{"compound": "ZnRh2Nb", "space_group": "No. 139", "method": "rSCAN", "formation energy [eV per atom]": -0.59}
{"compound": "C18H15ClF3NO", "space_group": "No. 1", "method": "HSE06+D3(BJ)", "remark": "doubtful: it includes the strain energy of another functional's geometry", "formation energy [eV per atom]": -0.28}
{"compound": "Ti2HfC4", "space_group": "No. 71", "method": "r²SCAN", "formation energy [eV per atom]": -0.19}
{"compound": "Al2Cd4Y3", "space_group": "No. 12", "method": "PET-OMat-S (machine-learned potential)", "formation energy [eV per atom]": -0.39}
{"compound": "BiTiCaNaO6", "space_group": "No. 216", "method": "GGA-PBEsol", "formation energy [eV per atom]": -2.10}
{"compound": "HfLa2SrO6", "space_group": "No. 148", "method": "DFT-LDA", "remark": "doubtful: it includes the strain energy of another functional's geometry", "formation energy [eV per atom]": -3.66}
{"compound": "Au3PdKC6N6", "space_group": "No. 149", "method": "GGA-PBEsol", "formation energy [eV per atom]": 0.36}
{"compound": "PbCdSe2", "space_group": "P3m1", "method": "rSCAN", "formation energy [eV per atom]": -0.57}
{"compound": "Bi2CoSr3O9", "space_group": "No. 164", "method": "GGA-PBEsol", "formation energy [eV per atom]": -1.76}
{"compound": "FeCuGe", "space_group": "Cmcm", "method": "r²SCAN", "formation energy [eV per atom]": 0.13}
{"compound": "Ti2TaSn", "space_group": "P42/mmc", "method": "r2SCAN+rVV10", "formation energy [eV per atom]": -0.24}
{"compound": "tetragonal Lu2Ge2O7", "method": "vdW-DF-cx", "remark": "doubtful: it includes the strain energy of another functional's geometry", "formation energy [eV per atom]": -2.68}
{"compound": "V5CuCo4", "space_group": "P4/mmm", "method": "r²SCAN", "formation energy [eV per atom]": 0.00}
{"compound": "BiAlS", "space_group": "No. 12", "method": "r2SCAN+D3(BJ)", "formation energy [eV per atom]": -0.64}
{"compound": "Mn2PtSc3", "space_group": "No. 123", "method": "HSE", "formation energy [eV per atom]": -0.52}
{"compound": "AuPdTi", "space_group": "No. 107", "method": "RPA@PBEsol", "remark": "doubtful: it includes the strain energy of another functional's geometry", "formation energy [eV per atom]": -0.64}
{"compound": "Pb5AuSc", "space_group": "No. 123", "method": "HSE", "formation energy [eV per atom]": -0.03}
{"compound": "SnZnSe3", "space_group": "No. 148", "method": "r²SCAN", "formation energy [eV per atom]": -0.50}
{"compound": "LuLa6Se8", "space_group": "No. 225", "method": "r²SCAN", "formation energy [eV per atom]": -2.24}
{"compound": "CdGeIn2O5", "space_group": "No. 156", "method": "SevenNet-0 (machine-learned potential)", "remark": "doubtful: it includes the strain energy of another functional's geometry", "formation energy [eV per atom]": -1.15}
{"compound": "AuCaAs", "space_group": "No. 189", "method": "HSE", "remark": "doubtful: it includes the strain energy of another functional's geometry", "formation energy [eV per atom]": -0.89}
{"compound": "Ni2Pt5Co2Fe", "space_group": "No. 10", "method": "SevenNet-0 (machine-learned potential)", "formation energy [eV per atom]": -0.11}
{"compound": "Pb3Zn3Se4Te2", "space_group": "P3m1", "method": "PBEsol+D3(BJ)", "remark": "doubtful: it includes the strain energy of another functional's geometry", "formation energy [eV per atom]": -0.25}
{"compound": "Zr2Pt2Se7Te", "space_group": "P3m1", "method": "rev-vdW-DF2", "formation energy [eV per atom]": -0.86}